{"formula": "the bcc Mo(110) / 3.6 N atoms per nm² / bcc Mo(110) junction", "case": "listed from the bottom up, close-packed rows parallel", "xc": "r²SCAN", "remark": "an idealized interface", "mean Bader charge of the interlayer's N atoms [e]": -1.54, "shortest N-Mo distance [Å]": 1.99}
{"formula": "clean (0001) facet of Ru", "case": "reaction Ru(EtCp)(NC4H4) → Ru(EtCp)* + NC4H4* (Ru(EtCp)(NC4H4) = (ethylcyclopentadienyl)(pyrrolyl)ruthenium) at a full inhibitor layer of acetic acid (bound by AcOH → C2H3O2* + ½ H2; 7.6 per nm²), 1.57 nm² cell, gas at 10 Pa", "xc": "transition-state theory on r²SCAN+rVV10", "remark": "not checked against measurements; a structure isn't fully relaxed; a surface atom is drawn up, over an unknown barrier; from a constrained structure, not a true saddle; its electronic state is in doubt; the final products' energy is unknown; the inhibitors move aside, over an unknown barrier; with estimated vibrations", "log10 of the net rate per site in s⁻¹, ignoring competing reactions (150 °C)": -90.7, "log10 of the net rate per site in s⁻¹, ignoring competing reactions (250 °C)": -73.6, "log10 of the net rate per site in s⁻¹, ignoring competing reactions (350 °C)": -61.9}
{"formula": "H_i near the a-Al2O3/a-In3GaZn2O8 interface", "case": "2.3 Å into the amorphous Al2O3 from interface 1, bonded to 1 O at charge +1, bonded to 1 Ga + 1 In at charge -1", "xc": "HSE", "remark": "one site in one model; one charge is only metastable; its depth differs with its charge; this method missed its lab check", "transition level above valence band of amorphous In3GaZn2O8 (+1/-1) [eV]": 3.29, "transition level below conduction band of amorphous In3GaZn2O8 (+1/-1) [eV]": -1.02, "transition level above valence band of amorphous Al2O3 (+1/-1) [eV]": 3.23, "transition level below conduction band of amorphous Al2O3 (+1/-1) [eV]": 2.21}
{"formula": "the reaction CHNH2* → NH2* + CH* on Al-terminated RuAl(100)", "xc": "rev-vdW-DF2", "remark": "this method missed its lab check", "activation barrier from the adsorbed reactant [eV]": 0.64}
{"formula": "tetragonal In", "sg": "I4/mmm, #139", "case": "brittle cleavage parallel to the (001) crystallographic plane, body-centred tetragonal structure, cut between atomic planes 2.52 Å apart", "xc": "r²SCAN+rVV10 on r²SCAN geometries", "remark": "not checked against measurements; in r2SCAN the structure is unstable, or nearly so, even before it's strained", "relaxed work of separation (both faces together, in the 1×1 cell) [J/m²]": 1.023, "rigid work of separation (both faces together, unrelaxed) [J/m²]": 1.034, "peak traction (in rigid separation, estimated at r2SCAN's peak opening) [GPa]": 4.50}
{"formula": "Si(100)-(2×1) with the dangling bond of every dimer atom saturated by one H", "case": "N atom (in C12H30HfN3; bonded to 2 C and Hf; one of 3 alike) of the adsorbed product of the step Si-H* + Hf(NEt2)4 → Si-Hf(NEt2)3* + HNEt2, coverage 0.85 per nm²", "xc": "HSE06 ΔSCF on r²SCAN+rVV10 geometries", "remark": "its lab check passed, but had no case like this; the product may have lower forms", "core-level N 1s binding energy (from the vacuum level of the adsorbate-free surface, calibrated to one measured line) [eV]": 402.64}
{"formula": "orthorhombic CoW2B2", "sg": "Immm, #71", "xc": "GGA-PBEsol", "remark": "not checked against measurements", "squared Drude plasma energy (along a) [eV²]": 18.5, "squared Drude plasma energy (along b) [eV²]": 25.1, "squared Drude plasma energy (along c) [eV²]": 14.1}
{"formula": "one silver atom incorporated on the nickel sublattice of NiSi2 at 0.7 Å below the silicon-terminated (111) face", "case": "Ag relaxes off the site", "xc": "rev-vdW-DF2", "remark": "this method missed its lab check on pure metals", "substitution energy (Ag taken from solid Ag, Ni returned to ferromagnetic solid Ni) [eV]": 2.20}
{"formula": "clean Pt(111) vs. amorphous SiO2 with 4.1 OH/nm²", "case": "initial uptake of MoCl5 after the inhibitor 3-hexyne (100 Pa; a full layer wherever it stays), precursor at 10 Pa", "xc": "transition-state theory on optB88-vdW//r²SCAN+rVV10 (no better than guessing on published processes)", "remark": "r2SCAN+rVV10 missed its lab check on sticking probabilities; first steps on ideal surfaces, not a film's selectivity; one patch of a glass that a learned potential made; the limits are for a further step that takes 1 s or no time; the slab has a lower form; this approach missed its lab check on selectivity; uptake on Pt(111) is rough; uptake on SiO2 may be too low", "lower limit of log10 of the uptake rate on Pt(111) over that on SiO2 (250 °C)": -20.0, "lower limit of log10 of the uptake rate on Pt(111) over that on SiO2 (400 °C)": -19.1, "lower limit of log10 of the uptake rate on Pt(111) over that on SiO2 (550 °C)": -18.1, "upper limit of log10 of the uptake rate on Pt(111) over that on SiO2 (250 °C)": 0.0, "upper limit of log10 of the uptake rate on Pt(111) over that on SiO2 (400 °C)": -9.4, "upper limit of log10 of the uptake rate on Pt(111) over that on SiO2 (550 °C)": -7.9}
{"formula": "a free-standing (100) film of 6 cation layers cut from polar orthorhombic (Pca21) ZrO2", "case": "polar axis c, with 2 HF taken up on each face per 26 Å² cell", "xc": "HSE06 on r²SCAN+rVV10 geometries", "remark": "this method missed its lab check; sensitive to the arrangement of H; the k-mesh can miss a band edge", "ionisation energy (from the bulk band edge, mean of both faces) [eV]": 8.42}
{"formula": "4H-SiC(0001), with one H on each top Si atom, after adsorbing 12.2 O per nm²", "case": "reaction 1/2 O2(g) → O(surface), 0.98 nm² cell", "xc": "RPBE//r²SCAN+rVV10", "remark": "r2SCAN+rVV10 missed its lab check on metals; a rebuilt layer, which a real surface needn't reach; on the hexagonally stacked one of this polytype's two terraces", "mean reaction energy (from zero up to this coverage) [eV]": -3.80, "mean reaction energy (from 6.1 per nm² up to this coverage) [eV]": -4.31}
{"formula": "BH2/Rh(111)", "xc": "RPBE//rev-vdW-DF2", "remark": "the same calculation in rev-vdW-DF2 missed its lab check", "formation energy (against BH3(g) and H2(g)) [eV]": -1.83}